First-principles data

Within DFT-r2SCAN, Sc2Ir4GaSi3 in P-4m2 is found to have an average Bader volume of Sc of 11.3 Å³, an average Bader volume of Ir of 24.0 Å³, an average Bader volume of Ga of 12.1 Å³ and an average Bader volume of Si of 9.9 Å³.
Within DFT-r2SCAN, VCo2Zn in P4/mmm, No. 123 is found to have an average Bader volume of V of 9.4 Å³, an average Bader volume of Co of 12.9 Å³ and an average Bader volume of Zn of 11.9 Å³.
PrMgGa in P-62m, No. 189 was studied in DFT-r2SCAN, where its average Bader volume of Pr equals 24.5 Å³, its average Bader volume of Mg equals 9.3 Å³ and its average Bader volume of Ga equals 40.3 Å³.
Within r2SCAN+rVV10, C10H10Cl2O3 in P21, No. 4 is found to have an average Bader volume of C of 9.0 Å³, an average Bader volume of H of 5.1 Å³, an average Bader volume of O of 16.4 Å³ and an average Bader volume of Cl of 28.3 Å³.
Within DFT-r2SCAN, YZr3N4 in Pm-3m, No. 221 is found to have an average Bader volume of Y of 11.7 Å³, an average Bader volume of Zr of 11.9 Å³ and an average Bader volume of N of 13.3 Å³.
BaNbTeO6 in P-31c, No. 163 was studied in DFT-r2SCAN, where its average Bader volume of Ba equals 26.2 Å³, its average Bader volume of Nb equals 9.5 Å³, its average Bader volume of Te equals 10.7 Å³ and its average Bader volume of O equals 16.4 Å³.
Within r2SCAN+rVV10, KBiCdBr6 in P-31c, No. 163 is found to have an average Bader volume of K of 22.1 Å³, an average Bader volume of Bi of 22.1 Å³, an average Bader volume of Cd of 17.0 Å³ and an average Bader volume of Br of 41.1 Å³.
SrSn(PO4)2 in P-3, No. 147 was studied in DFT-r2SCAN, where its average Bader volume of Sr equals 17.7 Å³, its average Bader volume of Sn equals 9.4 Å³, its average Bader volume of P equals 2.8 Å³ and its average Bader volume of O equals 15.1 Å³.
Within DFT-r2SCAN, MgAg4Zn8 in Pmm2 is found to have an average Bader volume of Mg of 8.4 Å³, an average Bader volume of Ag of 19.5 Å³ and an average Bader volume of Zn of 15.4 Å³.
Ba5Sb4 in Cmce was studied in r2SCAN+rVV10, where its average Bader volume of Ba equals 31.0 Å³ and its average Bader volume of Sb equals 52.8 Å³.
Within DFT-r2SCAN, Sr3MgRu2O9 in P21/c, No. 14 is found to have an average Bader volume of Sr of 15.6 Å³, an average Bader volume of Mg of 4.4 Å³, an average Bader volume of Ru of 9.5 Å³ and an average Bader volume of O of 12.5 Å³.
BaSrNi4Si2 in P-6m2, No. 187 was studied in DFT-r2SCAN, where its average Bader volume of Ba equals 27.7 Å³, its average Bader volume of Sr equals 20.0 Å³, its average Bader volume of Ni equals 16.4 Å³ and its average Bader volume of Si equals 19.3 Å³.
Within DFT-r2SCAN, Ba2Pt6GaGe in R-3m, No. 166 is found to have an average Bader volume of Ba of 25.9 Å³, an average Bader volume of Pt of 23.2 Å³, an average Bader volume of Ga of 13.7 Å³ and an average Bader volume of Ge of 13.6 Å³.
Within DFT-r2SCAN, Zr4Cr2Ge5 in Ibam, No. 72 is found to have an average Bader volume of Zr of 15.1 Å³, an average Bader volume of Cr of 12.5 Å³ and an average Bader volume of Ge of 21.8 Å³.
Within DFT-r2SCAN, Cr2MnSi in Immm, No. 71 is found to have an average Bader volume of Cr of 10.3 Å³, an average Bader volume of Mn of 11.4 Å³ and an average Bader volume of Si of 13.1 Å³.
C11H21N2O5P in P21, No. 4 was studied in r2SCAN+rVV10, where its average Bader volume of C equals 8.2 Å³, its average Bader volume of H equals 6.2 Å³, its average Bader volume of P equals 3.5 Å³, its average Bader volume of O equals 15.8 Å³ and its average Bader volume of N equals 13.5 Å³.
Within DFT-r2SCAN, Mn3Co4As in I4/mmm, No. 139 is found to have an average Bader volume of Mn of 10.4 Å³, an average Bader volume of Co of 11.8 Å³ and an average Bader volume of As of 14.6 Å³.
Ba2Pd4Zn3Sn in P-4m2, No. 115 was studied in DFT-r2SCAN, where its average Bader volume of Ba equals 25.4 Å³, its average Bader volume of Pd equals 23.6 Å³, its average Bader volume of Zn equals 16.6 Å³ and its average Bader volume of Sn equals 23.1 Å³.
AgIn3As2S2 in P-4m2, No. 115 was studied in r2SCAN+rVV10, where its average Bader volume of Ag equals 22.7 Å³, its average Bader volume of In equals 21.8 Å³, its average Bader volume of As equals 31.9 Å³ and its average Bader volume of S equals 28.6 Å³.
Within DFT-r2SCAN, beta-anhydrous magnesium sulfate is found to have an average Bader volume of Mg of 4.9 Å³, an average Bader volume of S of 3.3 Å³ and an average Bader volume of O of 15.4 Å³.
Within r2SCAN+rVV10, C33H20 in I-4 is found to have an average Bader volume of C of 12.2 Å³ and an average Bader volume of H of 6.5 Å³.
cryolite-type Na3ScCl6 was studied in DFT-r2SCAN, where its average Bader volume of Na equals 9.6 Å³, its average Bader volume of Sc equals 9.6 Å³ and its average Bader volume of Cl equals 32.7 Å³.
In2F3 in P-1, No. 2 was studied in DFT-r2SCAN, where its average Bader volume of In equals 21.9 Å³ and its average Bader volume of F equals 15.7 Å³.
AuIn in P63/mmc, No. 194 was studied in DFT-r2SCAN, where its average Bader volume of Au equals 24.5 Å³ and its average Bader volume of In equals 20.2 Å³.